First-principles data

According to DFT (LDA), a 2D form of W2S3Se (uniaxial strain ε_xx = +3%, x ∥ shortest lattice vector) has a m_e* of 0.30 m₀. According to DFT-PBEsol, pyrophanite (manganese(II) titanate) (R-3) (biaxially strained by -4.5% in the (0001) plane, cell otherwise fixed) has a m_e* of 1.64 m₀. At the DFT-PBEsol level, InGaAlP3 (P3m1) (-2% equibiaxial strain in (0001)) shows a m_e* of 0.35 m₀. At the PBE+D3(BJ) level, SiO2 (Pna21) (-1.5% biaxial strain in the (001) plane) shows a m_e* of 0.54 m₀. Experiment gives SiO2 (amorphous) an electron mass of 0.5 m_e (film, tunnelling effective mass, thermally grown thin oxide, Fowler-Nordheim tunnelling). According to DFT-PBE, TiO2 (titania) (P6222) has a m_e* of 1.20 m₀. Experimentally, TiO2 (anatase, I41/amd) has an electron mass of 1 m_e (single crystal). At the TPSS level, BaNi2As2O8 (R-3) (remark: doubtful) shows a m_e* of 0.43 m₀. According to r2SCAN+D3(BJ), NaSrIn3P4 (P-43m) has a m_e* of 0.09 m₀. At the DFT-PBE level, Ge2SeTe (R-3m) (remark: doubtful: the gap is so narrow that the bands may be inverted) shows a m_e* of 0.11 m₀. According to DFT-PBE, Li4Br3Cl (Pm-3m) (sheared by +2.25% between the [001] and [110] axes) has a m_e* of 0.38 m₀. According to optB88-vdW, AlPO4 (aluminum orthophosphate) (I-4) (-0.75% equibiaxial strain in (001)) has a m_e* of 0.56 m₀. At the DFT-r2SCAN level, GeSi7C8 (Pm) (remark: doubtful) shows a m_e* of 0.35 m₀. At the DFT-PBE level, scheelite-type NaO4I (I41/a) (+1.5% biaxial strain in the (001) plane) shows a m_e* of 0.55 m₀. At the WC level, LiAgIn2Se4 (I-4) shows a m_e* of 0.11 m₀. According to DFT-PBE, BaTiO3 (C2221) (+1.6% biaxial strain in the (001) plane) has a m_e* of 0.72 m₀. Experimentally, BaTiO3 (P4mm) has an electron mass of 6.5 m_e (n-type). According to DFT-PBEsol, HfSiO4 (hafnium orthosilicate) (P-421m) has a m_e* of 1.57 m₀. According to DFT-PBE, K2NiF4-type Sr2MnO4 (+1.6% equibiaxial strain in (001)) (remark: doubtful) has a m_e* of 0.37 m₀. According to BLYP, a 2D form of BiSc5Se2Te7 has a m_e* of 0.62 m₀. According to DFT-PBE, AlInGa2O6 (Cm) has a m_e* of 0.24 m₀. According to DFT-r2SCAN, TlYTe2 (I4/mcm) has a m_e* of 0.34 m₀. At the DFT-PBE level, Be5S4Te (I-4m2) shows a m_e* of 0.41 m₀. At the DFT (LDA) level, Al2AsSb (P3m1) shows a m_e* of 0.11 m₀. According to DFT (LDA), KLaTiO4 (P4/nmm) (-0.8% equibiaxial strain in (001)) has a m_e* of 0.78 m₀. According to LAK, Y2Sc2AlN5 (Cm) has a m_e* of 0.34 m₀. At the DFT-PBE level, ScGaAl2N4 (Pm) (+1.6% biaxial strain in the (001) plane) shows a m_e* of 0.30 m₀.